compound  symmetry  case  method  remark  ionization energy [eV]
Y2S3  Pnma, orthorhombic  (010) surface, 7.7-Å-thick slab  rev-vdW-DF2  -  6.07
In2SSe2  -  Te atom occupying a Se lattice site (site 1 of 2) in a sheet, sublattice concentration 1/8  LAK  -  6.10
SnGe2Se2Te  Cmc21, orthorhombic  (110) surface, 17.1-Å-thick slab  HLE17  -  5.61
ZnInPS  R3m  (11-20) surface, 8.0 Å film  r2SCAN  -  5.86
zinc-blende BePo  F-43m, cubic  (110) surface, 12.3-Å-thick slab  r2SCAN  -  4.93
ordered SrZr0.5Ti0.5O3  I4/m, tetragonal  (100) surface, 5.6-Å-thick slab  r2SCAN  -  5.65
YZnSbO  P4/nmm  (100) surface, 4.0 Å film  HSE06  -  3.84
Cu2HgGeS3Se  Cm, monoclinic  (010) surface, 11.7-Å-thick slab  r2SCAN  -  5.65
ZnGaAsS  R3m, rhombohedral  (11-20) surface, 9.8-Å-thick slab  r2SCAN+D3(BJ)  -  5.62
MgSnGe2O6  C2/c, monoclinic  (001) surface, 10.7-Å-thick slab  HSE06  -  6.64
InSb3Se6  P21/m, monoclinic  (010) surface, 8.2-Å-thick slab  HSEsol  -  5.60
ZnTiO3  P-1, triclinic  (001) surface, 10.0-Å-thick slab  HSE06  -  8.42
HfPt2S3Se3  Cm  sheet, 3 layers  HSE03  doubtful  5.94
BaMnP2Se8  P-3  (10-10) surface, 15.8 Å film  HISS  -  6.42
SrMg2I6  -  Br atom occupying an I lattice site (next to 2 Mg and 1 Sr) in a sheet, sublattice concentration 1/18  r2SCAN  -  6.84
W2S3Te  Cm  sheet, 1 layer  r2SCAN+D3(BJ)-ATM+SOC  doubtful  5.79